With GGA-PBEsol, we obtain for AuAg4 (I4/mmm) (remark: without LO-TO splitting) an ω_max(Γ) of 169 cm^-1.